Simulation summary

| Crystal | Symmetry | System | Theory | δIS (Ir, rel. to Ir metal) [mm/s] |
|---|---|---|---|---|
| K2AgIrCl6 | R-3 | 193Ir Mössbauer spectrum | r2SCAN+rVV10 | -2.12 |
| MnFeIrAl | F-43m | 193Ir Mössbauer spectrum | r²SCAN | 0.69 |